compound & space group & method & result \\
\hline
Rb$_2$AgVSe$_4$ & Fddd, No. 70 & r²SCAN+rVV10 & total magnetic moment per atom 0.00 Bohr magnetons per atom \\
Cs$_3$NiO$_2$(O$_2$)$_2$ & C2/c, No. 15 & r²SCAN+U & density ρ 4.04 g/cm3; energy above the convex hull of competing phases 33 meV per atom \\
FeCrBr$_4$ & P2$_1$/c, No. 14 & r²SCAN+U+rVV10 & largest local moment 3.61 μ_B; saturation magnetisation μ_0M_s 0.00 T; E(lowest non-FM order) − E(FM) -7.8 meV per magnetic atom \\
LiPN$_2$ & Pna2$_1$, No. 33 & r2SCAN meta-GGA & computed bandgap 5.59 eV \\